Simulation summary

- Ga$_2$LaSi$_2$ in P$\bar{3}$m1, no. 164, As$_{Si}$ center, substitution level 1/18: HSE06 (remark: doubtful: it includes the strain energy of another functional's geometry) ΔE$_{sub}$ -0.83 eV
- Ge$_2$IrNi$_3$ in Pmc2$_1$, no. 26, Ga$_{Ge}$ center (next to 4 Ir and 5 Ni), substitution level 1/8: HSE06 ΔE$_{sub}$ -0.06 eV
- ordered PtS$_{0.25}$Se$_{1.75}$ in P3m1, no. 156, Sb$_{Pt}$ center (site 4 of 4), substitution level 1/12: r2SCAN+SOC (remark: doubtful: it includes the strain energy of another functional's geometry) ΔE$_{sub}$ 1.00 eV
- Ir$_3$Ru in P6$_3$/mmc, no. 194, Co$_{Ru}$ center, substitution level 1/6: SevenNet-l3i5 (machine-learned potential) ΔE$_{sub}$ 0.03 eV
- Pd$_7$Rh in Fm$\bar{3}$m, no. 225, Cu$_{Rh}$ center, substitution level 1/4: r²SCAN (remark: doubtful: it includes the strain energy of another functional's geometry) ΔE$_{sub}$ -0.33 eV
- Ti3Zn3N in Fd-3m, Hf substituting for Ti, 1 in 12: GGA-PBEsol ΔE$_{sub}$ 0.13 eV
- Pd5Al3 in Pbam, Li substituting for Al (8-fold site), 1 in 12: MACE-MPA-0 (machine-learned potential) ΔE$_{sub}$ 0.89 eV
- MoN$_3$Ta$_2$ in P$\bar{6}$m2, no. 187, P$_{N}$ center (next to 6 Ta), substitution level 1/12: vdW-DF-C09 (remark: doubtful: it includes the strain energy of another functional's geometry) ΔE$_{sub}$ 3.74 eV
- L12 NbRu$_3$, Ir$_{Nb}$ center, substitution level 1/8: PET-OMAD-S (machine-learned potential) ΔE$_{sub}$ 0.73 eV
- Cr3Si-type AlMo$_3$, Sc$_{Al}$ center, substitution level 1/8: GGA-PBEsol ΔE$_{sub}$ 1.71 eV
- ordered Cs$_{1.5}$K$_{0.5}$S in P$\bar{4}$m2, no. 115, Se$_{S}$ center, substitution level 1/8: AM05 (remark: doubtful: it includes the strain energy of another functional's geometry) ΔE$_{sub}$ -0.20 eV
- Ni$_3$Pb$_2$S$_2$ in R$\bar{3}$m, no. 166, Zn$_{Ni}$ center, substitution level 1/12: MACE-MPA-0 (machine-learned potential) ΔE$_{sub}$ 1.05 eV
- La$_5$OSi$_3$ in Fmmm, no. 69, S$_{O}$ center, substitution level 1/4: SevenNet-0 (machine-learned potential) ΔE$_{sub}$ 2.78 eV
- Ag$_3$Pt$_2$ in R$\bar{3}$m, no. 166, Cu$_{Ag}$ center (next to 6 Ag and 6 Pt), substitution level 1/21: rev-vdW-DF2 (remark: doubtful: it includes the strain energy of another functional's geometry) ΔE$_{sub}$ -0.06 eV
- stannite Cu2HgSiTe4 in I-42m, S substituting for Te, 1 in 16: HSE06 (remark: doubtful: it includes the strain energy of another functional's geometry) ΔE$_{sub}$ -0.26 eV
- stannite Cu2CdGeSe4 in I-42m, Ag substituting for Cd, 1 in 5: GGA-PBEsol (remark: doubtful) ΔE$_{sub}$ 0.87 eV
- ScPt2Sn in P63/mmc, Ga substituting for Sn, 1 in 8: optB88-vdW (remark: doubtful: it includes the strain energy of another functional's geometry) ΔE$_{sub}$ -0.33 eV
- δ-AuSn in P6$_3$/mmc, no. 194, Ru$_{Au}$ center, substitution level 1/16: optB88-vdW (remark: doubtful: it includes the strain energy of another functional's geometry) ΔE$_{sub}$ 0.68 eV
- Pt5AlSi in P4/mmm, Cd substituting for Al, 1 in 4: PET-MAD-S 1.6 (machine-learned potential) ΔE$_{sub}$ 1.85 eV
- wurtzite MgSe, Ag$_{Mg}$ center, substitution level 1/24: MACE-MPA-0 (machine-learned potential) ΔE$_{sub}$ 2.32 eV
- GaMg$_2$Rh in P6$_3$/mmc, no. 194, Pb$_{Ga}$ center, substitution level 1/8: r²SCAN (remark: doubtful) ΔE$_{sub}$ 1.01 eV
- wurtzite MgTe in P6$_3$mc, no. 186, Hf$_{Mg}$ center, substitution level 1/18: GGA-PBEsol ΔE$_{sub}$ 3.10 eV
- Ba4AgZn in P4/mmm, Mg substituting for Zn, 1 in 4: r2SCAN+SOC (remark: doubtful: it includes the strain energy of another functional's geometry) ΔE$_{sub}$ 0.48 eV
- Ag$_3$SiTe$_4$ in I$\bar{4}$2m, no. 121, Br$_{Te}$ center, substitution level 1/16: r²SCAN ΔE$_{sub}$ -0.79 eV